| Formula | Symmetry | System | Method | Remark | Result |
|---|---|---|---|---|---|
| rhombohedral Na<sub>5</sub>Ca<sub>2</sub> intermetallic | R-3m, #166 | spin-orbit: if heavy | r²SCAN | - | resistivity at 300 K of a square wire 8 nm wide in r2SCAN, with any correction for spin-orbit coupling 23.2 μΩ cm |
| monoclinic ordered Ba<sub>0.5</sub>Sr<sub>0.5</sub>O<sub>2</sub> | C2/m, #12 | - | r²SCAN | - | density 5.13 g/cm³; energy above competing phases 37 meV/atom; cohesive energy 4.59 eV/atom |
| (001) triclinic nickel platinum silicide Ni<sub>7</sub>PtSi<sub>8</sub> surface | P-1, #2 | no spin | r²SCAN | - | work function 4.86 eV |
| ScAlCO | R-3m | - | HSE | - | theoretical band gap 1.19 eV |
| KInTe2 | I-42d | - | HSE | - | theoretical band gap 1.86 eV |
| BaNiO3 | P6_3cm, #185 | - | r²SCAN | - | theoretical least direct gap 1.74 eV |
| cubic ordered Ge<sub>0.125</sub>Si<sub>0.875</sub> | P-43m, #215 | - | Boltzmann equation in r2SCAN | - | share of the lattice thermal conductivity that is tunnelling between modes at 300 K by the Boltzmann equation in r2SCAN 0.00 %; ratio of the best direction's lattice thermal conductivity to the worst's at 300 K by the Boltzmann equation in r2SCAN 1.00; lattice thermal conductivity in its worst direction at 300 K by the Boltzmann equation in r2SCAN 68.61 W/(m K); mean width of the phonons, as a share of their frequency, at 300 K by the Boltzmann equation in r2SCAN 0.30 %; mean lattice thermal conductivity in r2SCAN at 300 K 68.6 W/(m K) |
| MnRhGe4 | I4/mcm | (110) surface | r²SCAN | - | surface energy 0.69 J/m² |
| orthorhombic magnesium vanadium oxide MgVO<sub>3</sub> | Cmcm, #63 | - | Boltzmann equation in r2SCAN+U | - | share of the lattice thermal conductivity that is tunnelling between modes at 300 K by the Boltzmann equation in r2SCAN+U 2.50 %; mean width of the phonons, as a share of their frequency, at 300 K by the Boltzmann equation in r2SCAN+U 1.64 % |
| orthorhombic Ag<sub>2</sub>SnTe<sub>2</sub>S | Cmc2<sub>1</sub>, #36 | - | G0W0@r2SCAN, with spin-orbit coupling where it matters, averaged at 300 K, over all directions | - | mean electron mass by G0W0 0.112 mₑ |
| tetragonal thorium zinc germanide ThZnGe<sub>2</sub> | I4/mmm, #139 | - | r2SCAN+rVV10 | - | density 8.82 g/cm³; energy above competing phases -41 meV/atom; cohesive energy 4.61 eV/atom; states at Fermi level 0.13 per eV per atom |
| antiperovskite Sc<sub>3</sub>AlC | - | - | r2SCAN, intrinsic part, bands filled at 300 K | - | spin Hall conductivity in r2SCAN with the spin along its own flow 0 ħ/e S/cm; spin Hall conductivity in r2SCAN -12 ħ/e S/cm |
| monoclinic Co<sub>8</sub>Pt<sub>3</sub> intermetallic | C2/m, #12 | - | r2SCAN+DMFT at 600 K with a fixed double counting, paramagnetic, with an assumed rate for phonons | - | resistivity at 600 K by DMFT 26 μΩ cm |
| CsGaO2 | Fd-3m | (331) surface | r²SCAN | perhaps lowered by a distortion | surface energy 0.79 J/m² |
| orthorhombic Na<sub>2</sub>HgPb intermetallic | Cmcm, #63 | - | r2SCAN+rVV10 | - | formation energy -0.23 eV per atom |
| monoclinic CsNbCl<sub>6</sub> (cesium hexachloroniobate(V)) | C2/c, #15 | - | r2SCAN+rVV10 | - | density 3.24 g/cm³; energy above competing phases -55 meV/atom; cohesive energy 3.79 eV/atom |
| triclinic NaC<sub>10</sub>NF<sub>14</sub> | P-1, #2 | - | r2SCAN with the gap of HSE06, with independent particles | - | film's extinction coefficient k at 193 nm 0.95; film's refractive index n at 193 nm 1.45 |
| corundum-type In2O3 | R-3c | - | a thermal average over PBEsol's bands (fitted to HSE06's) | - | holes' conductivity mass on HSE06's bands 3.570 mₑ |
| orthorhombic bismuth tantalum oxide BiTa<sub>3</sub>O<sub>9</sub> | Pnma, #62 | gap: G0W0 | the Bethe-Salpeter equation (on r2SCAN's bands) | - | binding energy of the lowest singlet exciton by the Bethe-Salpeter equation 0.372 eV; separation of the lowest singlet from the first that isn't dark 46 meV |
| (001) tetragonal yttrium zinc telluride Y<sub>5</sub>ZnTe<sub>4</sub> surface | I4/m, #87 | - | r²SCAN | - | surface energy 0.52 J/m² |
| monoclinic sodium silver gallium fluoride NaAg<sub>2</sub>GaF<sub>6</sub> | P2<sub>1</sub>/c, #14 | - | r²SCAN | - | formation energy -2.28 eV per atom |
| tetragonal In<sub>2</sub>TeS<sub>4</sub> | I4/m, #87 | - | HSE | - | theoretical band gap 2.39 eV |
| orthorhombic Pb<sub>3</sub>GeO<sub>8</sub> | Immm, #71 | - | r²SCAN | - | density 8.87 g/cm³; energy above competing phases 74 meV/atom; cohesive energy 4.03 eV/atom; states at Fermi level 0.02 per eV per atom |
| monoclinic Sr<sub>2</sub>YSbO<sub>6</sub> | P2<sub>1</sub>/c, #14 | - | r2SCAN with independent particles and HSE06's gap, at long wavelengths | - | long-wave birefringence by independent particles 0.010; long-wave refractive index by independent particles 1.87 |